First-principles data

K2CaBr4 in C2/m, (100) surface, 12.2 Å film by GGA-PBEsol => calculated Eg^dir 4.299 eV
SrCaSi in F-43m, #216 by vdW-DF-C09 => calculated Eg^dir 0.878 eV
GaAlAsSb in Pmm2, (100) surface, 10.5 Å film by HISS => calculated Eg^dir 1.668 eV
CdSn7O8 in Pmm2, #25, 2D sheet, 1L by vdW-DF3-opt2 => calculated Eg^dir 1.397 eV
PbFCl-type BaFI, (100) surface plane, slab thickness = 13.8 Å by HSE06@PBE => calculated Eg^dir 4.579 eV
La2OSe2 in Cmc2_1, #36 by r²SCAN => calculated Eg^dir 2.556 eV
Al2GeO5 in Cmcm, #63, (001) surface plane, slab thickness = 9.4 Å by WC => calculated Eg^dir 4.088 eV
MgZn2WN4 in I-42m, #121, (100) surface plane, slab thickness = 9.4 Å by r²SCAN => calculated Eg^dir 0.677 eV
CsAgTeCl6 in P312, #149, (11-20) surface plane, slab thickness = 6.9 Å by HISS => calculated Eg^dir 3.839 eV
AgAsO3 in C2/m, #12, (110) surface plane, slab thickness = 12.2 Å by LDA => calculated Eg^dir 0.452 eV
LuMoO4Cl in P-1, #2, (010) surface plane, slab thickness = 11.9 Å by HSE06 => calculated Eg^dir 4.191 eV
Pb2CdSnTe4 in R3m, #160, (11-20) surface plane, slab thickness = 8.9 Å by HSE06 => calculated Eg^dir 1.248 eV
Sr2Ti2Bi2OF2 in I4/mmm, #139, (100) surface plane, slab thickness = 4.1 Å by HSE06 => calculated Eg^dir 0.703 eV
Hg2ZnO3 in Cmc21, (100) surface, 5.3 Å film by GGA-PBEsol => calculated Eg^dir 1.907 eV
Sn2ZrF8 in C2/m, #12 by HISS => calculated Eg^dir 5.559 eV, harmonic average of the effective mass of holes over crystal directions 1.081 m0
Na2Li2SrP2 in R-3m, #166, (11-20) surface plane, slab thickness = 8.8 Å by HSE12s => calculated Eg^dir 1.448 eV
TiRhAs, film with its surfaces parallel to the (110) planes, thickness ≈ 8 Å, indices referred to the ordered cell, P substituted for the outermost As by LDA (remark: doubtful: the gap is so narrow that the bands may be crossed or inverted) => calculated Eg^dir 0.082 eV
ordered Cd0.5Zn0.5S in I-42d, #122, (110) surface plane, slab thickness = 4.0 Å by HSE12s => calculated Eg^dir 3.523 eV
BaSeS in Cmcm, #63, 2D sheet, 2 ML by HSE06+D3 => calculated Eg^dir 2.265 eV
TiSnPtSe6 in P312, sheet, 4 layers by HISS+SOC => calculated Eg^dir 1.440 eV
SrHOI in P6_3mc, #186, (11-20) surface plane, slab thickness = 8.4 Å by HSE06 => calculated Eg^dir 4.728 eV
RbSrCl3 in Pnma, #62, (001) surface plane, slab thickness = 15.2 Å by HSE06 => calculated Eg^dir 6.005 eV
LiTl2GaF6 in P-3m1, (11-20) surface, 11.7 Å film by HSE06 => calculated Eg^dir 6.074 eV
PtSSe in R-3m, #166, 2D sheet, 4 ML by r2SCAN+rVV10 => calculated Eg^dir 1.211 eV
Bi2Ti2O7 in C2/m, (110) surface, 16.7 Å film by optB86b-vdW => calculated Eg^dir 2.755 eV; vs observed: bulk Bi2Ti2O7 (pyrochlore, Fd-3m): band gap = 2.8 eV (approximate)
SrBiBS4 in C2/m, #12, (110) surface plane, slab thickness = 11.2 Å by HSE12 => calculated Eg^dir 3.175 eV
Be3ZnCd2Se3Te3 in P31m, #157 by sX-LDA => calculated Eg^dir 2.087 eV
KBiTe2 in R-3m, #166 by mTASK => calculated Eg^dir 2.369 eV
YScIn2N4 in P4mm, (110) surface, 9.4 Å film by HSE12s => calculated Eg^dir 1.918 eV
SrTeO4 in C2/c, #15 by HSE03 => calculated Eg^dir 2.930 eV
ScInN2 in Pmma by HISS => calculated Eg^dir 2.505 eV
ordered Cs0.4Li0.6At in C2/m, #12, (010) surface plane, slab thickness = 7.2 Å by r²SCAN => calculated Eg^dir 3.445 eV